Crystal & Symmetry & Case & Theory & Remark & Result \\
\hline
LiMgPtPb & F-43m & - & DFT-PBEsol & - & bulk modulus B 81 GPa \\
InAl4NSb4 & I-4 & 1 GPa & PET-OMat-S (machine-learned potential) & - & G_Hill 29.02 GPa; Hill-averaged Young's modulus 75.72 GPa; elastic constant C11 96.86 GPa; elastic constant C12 44.97 GPa; elastic constant C13 50.50 GPa; elastic constant C33 96.03 GPa \\
Fe3Co2Ni7 & C2 & +2% (001) biaxial strain & DFT-HSE06 & - & net magnetization 1.55 Bohr magnetons per atom \\
Ir2BiAsS2 & P2_1 & - & DFT-HSE06 & - & unit cell dimension a 5.969 Å; b lattice parameter 5.970 Å; c lattice constant 5.999 Å; ρ 11.39 g/cm3; mean NN distance 2.403 Å; β angle of the conventional unit cell 91.83 deg \\
LaNiO6Br & P312 & - & r2SCAN+rVV10 & not the ground state & net magnetization 0.22 Bohr magnetons per atom \\
double perovskite NaLa2TaO6 & - & - & DFT-r2SCAN & - & CBM effective mass 2.44 m₀ \\
PbAs & C2/m & - & revTPSS & - & calculated energy gap 0.00 eV \\
C8H8O2Se2 & P-1 & lattice parameters set to C8H8O2S2 values & HSE06+D3 & - & CBM effective mass 2.08 m₀ \\
Nb3Ru4In & R-3m & +0.75% (0001) biaxial strain & HSE12s & - & DOS within ~0.2 eV of E_F 0.655 states/eV per atom; energy relative to the unstrained structure 2.412 meV atom⁻¹; mean in-plane stress (negative in compression) 3.187 GPa \\
Mn3FePd2 & P4/mmm & - & PBEsol+DMFT & - & largest paramagnetic-state d-shell local moment at long times 3.887 μ_B; largest instantaneous d-electron local moment 3.980 μ_B \\
AgAlGeO4 & I-4 & -2.4% biaxial strain in the (001) plane & CHGNet 0.3.0 (machine-learned potential) & - & energy relative to the unstrained structure 3.052 meV atom⁻¹; mean in-plane stress (negative in compression) -1.405 GPa \\
MgVO3 & R-3 & ferromagnetic (10-10) planes stacked antiferromagnetically & DFT-HSE06 & - & maximum site-projected spin moment 0.803 μ_B; energy relative to the ferromagnetically initialized configuration -132.4 meV per V atom \\